Simulation summary

monoclinic TiHfTaGe6 (space group P2) by r2SCAN → density of states within about 0.4 eV of the Fermi level 0.302 states/eV per atom, highest zone-centre vibration of the computed cell 275.5 cm⁻¹, energy of mixing from TiTa2Ge6 and TiHf2Ge6 in the C222 structure -4.848 meV/atom
orthorhombic Mo2CoPt5 (space group Amm2) by EAM (force field) → bulk modulus 218 GPa
hexagonal LuIr2Al3 (space group P6/mmm) by PBEsol → volume 16.5 Å³/atom
cubic Sr6HfO8 (space group Fm-3m) by r²SCAN+rVV10 → energy of formation -3.23 eV/atom
cubic perovskite BaNbO3 (space group Pm-3m) by PBEsol → density of states within about 0.4 eV of the Fermi level 0.245 states/eV per atom, shear modulus (Hill average) 95.82 GPa, Young's modulus (Hill average) 245.5 GPa, elastic constant C11 353.2 GPa, elastic constant C12 104.0 GPa, elastic constant C44 80.31 GPa
NaLiAg2HfS4 (space group P-42m), +2% biaxial strain in the (001) plane, other dimensions held by evGW0@r²SCAN → calculated band gap 3.11 eV
hexagonal WAs2 (tungsten diarsenide) (space group P-6m2) by r2SCAN (remark: without LO-TO splitting) → top optical phonon 319 cm-1
rhombohedral Sc2GeSe (space group R-3m), +1.12% shear strain between [0001] and [1-100] by SevenNet-l3i5 (machine-learned potential) → energy relative to the unstrained cell 0.294 meV/atom, shear stress 0.398 GPa
CuO (space group P42/mmc) by WC (remark: doubtful: it includes the strain energy of another functional's geometry) → energy of formation -0.60 eV/atom; vs measured: CuO (monoclinic, C2/c): formation enthalpy -157.3 kJ/mol
rhombohedral ordered In0.625Al0.375P (space group R3m) by r2SCAN → lattice constant a 4.059 Å, lattice constant c 79.78 Å, density 3.951 g/cm³, mean distance to the nearest neighbour 2.452 Å
tetragonal Sc2PSe (space group P4/mmm) by TPSS → volume 19.5 Å³/atom
tetragonal LaScV2O8 (space group I-4m2) by PET-MAD-S 1.6 (machine-learned potential) → bulk modulus 119 GPa